Computed values

With binary-encounter-Bethe (BEB) theory on G0W0 levels//ωB97X-D3(BJ), we obtain for gaseous SnClBr2 (name: dibromochlorotin) (remark: this method missed its lab check) a maximum total electron-impact ionization cross section of 15.9 Å².

With HSE06 ΔSCF on r2SCAN+rVV10 geometries, we obtain for an N atom (bonded to 2 H and C, and to Ta of the surface) of intact adsorbed aniline on a-Ta2O5 with OH coverage of 4.7 nm⁻² (adsorbed at a surface density of 0.79 × 10¹⁴ per cm²) (remark: its lab check passed, but had no case like this; one small patch, and a learned potential made the glass; the surface is metastable, as it has a lower form) a N 1s BE (vs. E_vac of the adsorbate-free surface, one-point calibration to experiment) of 404.92 eV.

With RPBE ΔSCF on r2SCAN+rVV10 geometries, we obtain for an N atom (bonded to 2 C and Si) of intact adsorbed SiMe(NMe2)3 on pristine Cu(111) (adsorbed at a surface density of 1.14 × 10¹⁴ per cm²) (remark: not checked against measurements; the hole is probably overscreened in this small cell; a charge-transfer final state, so the main line may lie higher) a core-level N 1s binding-energy shift (relative to N bonded to 2 C and Si in gaseous SiMe(NMe2)3, after adding the adsorbate-free surface's work function) of 0.87 eV.

Calculations on a slab of hexagonal wurtzite Al0.86Sc0.14N(0001) in contact on both sides with the N-terminated surface of short-circuited WN(0001) electrodes (8 cation planes thick, ordered alloy with zigzag chains of the rarer cation, NiAs-type WN strained to fit the film, abrupt single-domain model, at the interface that the polarization points away from) with r2SCAN+rVV10 (remark: not checked against measurements; an electrode reconstructed) yield a N_contacts/A for Sc(film)–N(electrode) of 1.6 per nm², a d_min(Sc_film–N_electrode) of 2.16 Å, a mean separation of film Sc and electrode N atoms in contact across the interface of 2.16 Å, a N_contacts/A for Sc(film)–W(electrode) of 4.9 per nm², a d_min(Sc_film–W_electrode) of 3.45 Å and a mean separation of film Sc and electrode W atoms in contact across the interface of 3.69 Å.

Calculations on an O atom (bonded to 2 In, 1 Ga and 1 Zn; 2.57 Å from the defect) at interstitial H (charge -1; as H on metal; nearest metals In at 1.8 Å, Zn at 1.9 Å, Ga at 2.3 Å, In at 2.6 Å and In at 3.5 Å) in a-In–Ga–Zn–O with cation ratio In:Ga:Zn = 2:3:1 with r²SCAN (remark: not checked against measurements; a learned potential made the glass; usually not the lowest form at this charge; includes a lasting rearrangement of the glass; without the cell's charged background, about 0.2 eV higher per unit of positive charge; with the core hole its sign may differ) yield an initial-state chemical shift of the O 1s binding energy from its mean in the defect-free film of 0.54 eV and an O 1s binding energy shift in the initial-state approximation, relative to the same atom without the defect of 0.12 eV.

With HSE06 on r2SCAN geometries, we obtain for a Zn atom (neighbours O at 1.93, 1.97 and 2.05 Å; H at 1.63 Å; nearest metal Ga at 2.71 Å; 1.63 Å from the defect) at interstitial H (charge -1; as H on metal; nearest metals Zn at 1.6 Å, Ga at 1.9 Å, Ga at 2.9 Å, Ga at 2.9 Å and Ga at 3.0 Å) in amorphous gallium zinc oxide with an atomic Ga:Zn ratio of 2:1 (remark: such values missed their lab check; a learned potential made the glass; usually not the lowest form at this charge) a nuclear quadrupole coupling constant C_Q of ⁶⁷Zn of 26.1 MHz and an EFG tensor asymmetry of 0.84.

With HSE, we obtain for O vacancy in the vicinity of the a-In2O3/a-HfO2 interface (3.7 Å deep in the a-In2O3 layer measured from interface 1, bonded to 3 In) (remark: one site in one model; a metastable level; the glass itself may hold the carrier; this method missed its lab check) a trap energy ET − EV for the +1/0 transition, with respect to the a-In2O3 valence band of 1.68 eV, a (+1/0) charge transition level below the CBM of amorphous In2O3 of 0.36 eV, a trap energy ET − EV for the +1/0 transition, with respect to the a-HfO2 valence band of 1.92 eV and a (+1/0) charge transition level below the CBM of amorphous HfO2 of 3.64 eV.

With transition-state theory with Eckart tunneling on PBE0-D3(BJ)//ωB97X-D3(BJ), we obtain for the gas-phase insertion reaction of SiHCl with HfF4 giving Hf(SiHClF)F3 (remark: the same calculation in ωB97M-V missed its lab check on rates; in ωB97M-V at 300 °C it's limited by collisions, so only an upper bound; overstated, as the saddle lies below the reactants; may be far slower at low pressure) a decadic logarithm of the reaction rate constant in cm³ per molecule per second at 100 °C in the high-pressure limit of -9.5, a decadic logarithm of the reaction rate constant in cm³ per molecule per second at 200 °C in the high-pressure limit of -9.5, a decadic logarithm of the reaction rate constant in cm³ per molecule per second at 300 °C in the high-pressure limit of -9.4 and a decadic logarithm of the reaction rate constant in cm³ per molecule per second at 400 °C in the high-pressure limit of -9.4.

With r2SCAN+rVV10, we obtain for the reaction La-O + NH3 → La-NH2 + H-O of one molecule with one La-O bond in amorphous La2Hf2O7 (at one 2.55 Å bond picked as typical, with the attacked La bonded to 8 O, and the leaving O to 1 Hf and 3 La at angles of 101°, 111° and 115° to the bond) (remark: not checked against measurements; a learned potential made the glass; other bonds change too; the search is unsure in glasses with a metal; includes a lasting rearrangement of the glass) a ΔE(free molecule + empty glass → pre-reaction complex) of 1.52 eV.

Calculations on a Mn-on-Sc substitution (MnSc) in C-type Sc2O3 (8a site, 6-fold coordinated by O, average neighbour distance 2.12 Å, at the chemical potentials giving the lowest formation energy, μ_Mn = -2.97 eV and μ_Sc = -7.13 eV referenced to the elements) with r2SCAN with HSE06 band edges (remark: not checked against measurements) yield a charge-state +1 formation energy (EF at the VB maximum) of -2.13 eV, a charge-state 0 formation energy (EF at the VB maximum) of 0.53 eV, a charge-state -1 formation energy (EF at the VB maximum) of 3.80 eV and a formation energy with the Fermi level at midgap of 0.53 eV.

Calculations on antipolar Pbca-HfO2 with 6.25% of the host cations replaced by lanthanum and 1.56% of the oxygen sites left vacant to compensate (Hf30La2O63 SQS supercell, one configuration, matched to the polar phase's (001) plane at -2% biaxial strain, own lowest-energy orientation) with r2SCAN+rVV10 yield a V per cation of 33.53 Å3 and an average in-plane stress (positive = tensile, negative = compressive) of -0.1 GPa.

Calculations on the Zr-vacancy pair (ZrHf–VO) in baddeleyite-type HfO2 (charge -1, spin 1/2, on the O site with 4 Hf at a mean 2.20 Å, about C1 symmetry, nucleus: Hf with 6 O at 2.05 to 2.25 Å, 3.36 Å from the atom with the most spin) with HSE yield a site spin magnetisation (Voronoi-cell integration) of 0.072 electrons, an atomic s spin population ρs (PAW sphere) of 0.001 electrons, an atomic p spin population ρp (PAW sphere) of 0.002 electrons and an integrated d spin density inside the atomic PAW sphere of 0.041 electrons.

Calculations on the recoil ejection of AlF from the surface of AlN(0001), with three F for every four top Al atoms (kick along the outward normal to the group AlF as a whole with ligands that it shared with its neighbours, which has 3 Al-N, 1 Al-F and 1 F-Al bonds to the surface and whose Al lies 1.69 Å below the highest atom, 1.00 nm² cell at 0 K, one trajectory after a recoil of 13.12 eV, the departing fragment being the kicked atoms with any ligands that hung on them, less any that have broken away) with r2SCAN molecular dynamics yield a μ of the departing fragment within its integration spheres at 114.04 fs of 0.32 μ_B and a μ of the departing fragment within its integration spheres at 145.39 fs of 0.30 μ_B.

With PBEsol on rescaled r2SCAN geometries, we obtain for the bound S–vacancy pair, with the vacancy on the Si site, in cubic CoSi [P213, cubic] (S neighboring 7 Co and 6 Si, vacancy creation included, reference states: S2(g) for added S, elemental silicon for removed Si) (remark: not checked against measurements) an E_sol (no ZPE) of 1.24 eV and a ZPE-corrected solution energy (ZPE from r2SCAN) of 1.28 eV.

With PBE0-D3(BJ)/SMD//B3LYP-D4, we obtain for the Si-N cleavage reaction in silicon nitride wet etching by aqueous H2F3⁻ (model cluster Si(NH2)(OH)2-N(SiH3)2) (3 additional explicit water molecules, 1 M etchant, associative mechanism) (remark: this method missed its lab check; probably overstates the barrier, as another protonated group would leave first; ωB97M-V's Si-N barriers are far below those from measured etch rates) a free energy of activation ΔG_act (25 °C, max. rise from reactants or any prior minimum, even off-path) of 38.0 kJ/mol and a base-10 logarithm of the per-bond Eyring rate in s⁻¹ at 25 °C and an etchant concentration of 1 mol L⁻¹ of 6.1.

With r²SCAN, we obtain for the N-Ti pair (NO–TiIn) in bixbyite In2O3 (charge +2, C1 symmetry, local vibrational mode: the highest of 2, mainly a stretch of O-N) (remark: its lab check passed, but had no case like this) a harmonic vibrational frequency of 800 1/cm, a harmonic vibrational frequency with the defect's ¹⁴N replaced by ¹⁵N of 785 1/cm and a harmonic frequency ω with an O atom 1.51 Å away from the defect's N labeled as ¹⁸O instead of ¹⁶O of 783 1/cm.